First-principles data

The (010) face of InNbO4 (space group P2/c) (17.4 Å film) was studied in DFT (r2SCAN), where its E_vac − E_VBM equals 7.27 eV.
The (100) face of V2AgO6 (space group P-1) (10.4 Å film) was studied in hybrid DFT (HSE06) (remark: doubtful), where its E_vac − E_VBM equals 7.72 eV.
The (11-20) face of SrCaAg2As2 (space group P-3m1) (11.1 Å film) was studied in r²SCAN+rVV10, where its E_vac − E_VBM equals 3.88 eV.
The (10-10) face of CaAgBi (space group P63mc) (4.2 Å film) was studied in DFT (LDA), where its E_vac − E_VBM equals 4.41 eV.
Within rev-vdW-DF2, an isolated sheet of WMo2SSe5 (space group Cm) (1 layer) (remark: doubtful) is found to have an E_vac − E_VBM of 5.65 eV.
The (010) face of InAlS2 (space group Ima2) (9.0 Å film) was studied in hybrid DFT (HSE06), where its E_vac − E_VBM equals 5.94 eV.
The (010) face of Bi2S2Se (space group Immm) (8.3 Å film) was studied in DFT (LDA), where its E_vac − E_VBM equals 5.53 eV.
Within DFT (r2SCAN), the (001) face of CsAuTeSe2 (space group C2/c) (14.5 Å film) is found to have an E_vac − E_VBM of 4.83 eV.
A (100) film of CuAsSe2 (about 8 Å thick (on the ordered crystal's own axes), with P for the outermost As) was studied in HISS, where its E_vac − E_VBM equals 5.87 eV.
An isolated sheet of InGaS2 (space group P63mc) (3 layers) was studied in vdW-DF-cx (remark: doubtful), where its E_vac − E_VBM equals 6.20 eV.
The (110) face of CdZnS2 (space group I-42d) (4.0 Å film) was studied in hybrid DFT (HSE06), where its E_vac − E_VBM equals 6.74 eV.
Within hybrid DFT (HSE06), a sheet of MnAs2F12 is found to have an E_vac − E_VBM of 10.02 eV.